SrAu2AgZn2 (space group P-3m1); DFT (PBEsol); DOS within ~0.2 eV of EF: 0.345 states/eV per atom; Voigt–Reuss–Hill shear modulus: 27.95 GPa; Young's modulus (Voigt–Reuss–Hill average): 74.25 GPa; elastic stiffness constant C11: 138.1 GPa; elastic stiffness constant C12: 79.13 GPa; elastic stiffness constant C13: 47.24 GPa